| compound | space group | case | experimental value | functional | formation energy [eV atom⁻¹] |
|---|---|---|---|---|---|
| orthorhombic Na$_{2}$PdSe$_{2}$ | Cmc2$_{1}$ | - | - | optB86b-vdW | -0.81 |
| cotunnite-type barium hydride | - | - | formation enthalpy -40.8 kcal/mol, or -0.59 eV/atom (298 K) | DFT-r2SCAN | -0.64 |
| tetragonal NiCuZn$_{2}$ | P4/mmm | - | - | DFT-r2SCAN | -0.17 |
| KTe2F9 | P-1 | - | - | r²SCAN+rVV10 | -2.48 |
| Cu2BeSiTe4 | I-4 | - | - | DFT-HSE06 | -0.29 |
| CoSn2 | I4/mcm | - | - | DFT-PBEsol | -0.12 |
| orthorhombic bismuth bromide (BiBr$_{3}$) | Pnma | NM calculation | BiBr3 (P21/c): formation enthalpy -276.1 kJ/mol, or -0.7154 eV/atom (298 K) | DFT-r2SCAN | -0.78 |
| tetragonal Sr$_{4}$LaSe$_{5}$ | I4/mmm | - | - | DFT-r2SCAN | -2.33 |
| Bi3InSe6 | R3m | - | - | r²SCAN+rVV10 | -0.49 |
| orthorhombic TaTe$_{3}$ | Cmcm | - | - | r²SCAN+D4 | -0.33 |
| triclinic calcium magnesium pyrophosphate (CaMgP$_{2}$O$_{7}$) | P$\bar{1}$ | - | - | r²SCAN+U | -2.98 |
| Mg16Co15PdGe16 | I-42m | - | - | DFT-r2SCAN | -0.22 |
| rhombohedral Y$_{16}$Hf$_{15}$TiO$_{56}$ | R$\bar{3}$m | - | - | DFT-r2SCAN | -3.82 |
| cubic Dy$_{3}$Ag$_{3}$Sb$_{4}$ | I$\bar{4}$3d | - | - | DFT-r2SCAN | -0.72 |
| monoclinic Y$_{5}$NiS$_{4}$ | C2/m | - | - | r²SCAN+rVV10 | -1.92 |
| orthorhombic Mg$_{2}$InPN$_{4}$ | Pmn2$_{1}$ | - | - | DFT-HSE06 | -0.74 |
| cubic Sr$_{3}$Sn | Pm$\bar{3}$m | - | - | DFT-r2SCAN | -0.45 |
| tetragonal CrNiRh$_{2}$ | P4/mmm | - | - | DFT-r2SCAN | -0.09 |
| hexagonal HfMoP | P$\bar{6}$2m | - | - | DFT-r2SCAN | -1.03 |
| tetragonal K$_{3}$NaSn$_{3}$Se$_{8}$ | P4/nbm | - | - | DFT-r2SCAN | -0.92 |
| rhombohedral Rb$_{4}$CaCl$_{6}$ | R$\bar{3}$c | - | - | r²SCAN+rVV10 | -2.46 |
| tetragonal CuGaSnS$_{4}$ | I$\bar{4}$ | - | - | HSE06+D3 | -0.59 |
| monoclinic Li$_{32}$Ta$_{31}$SiO$_{64}$ | Cm | - | - | DFT-r2SCAN | -2.55 |
| hexagonal LuYO$_{3}$ | P6$_{3}$cm | - | - | DFT-r2SCAN | -3.80 |
| monoclinic Bi$_{24}$CrSb$_{7}$Te$_{48}$ | Cm | - | - | r²SCAN+rVV10 | -0.19 |
| monoclinic InAl$_{2}$P$_{3}$ | Cc | - | - | DFT-HSE06 | -0.60 |
| tetragonal ordered CdTe$_{0.5}$Se$_{0.5}$ | P$\bar{4}$m2 | - | - | DFT-HSE06 | -0.66 |
| trigonal Pb$_{2}$Sb$_{2}$Te$_{4}$S | P$\bar{3}$m1 | - | - | HSE06+D3 | -0.29 |
| monoclinic Zn$_{2}$Ge$_{2}$AsP$_{3}$ | C2 | - | - | DFT-HSE06 | -0.26 |
| monoclinic SmTiO$_{3}$Cl | C2/m | - | - | r²SCAN+rVV10 | -3.44 |
| orthorhombic ZrTaN$_{3}$ | Pnma | - | - | DFT-r2SCAN | -1.45 |
| orthorhombic Ti$_{63}$Fe | Fmm2 | - | - | DFT-r2SCAN | 0.02 |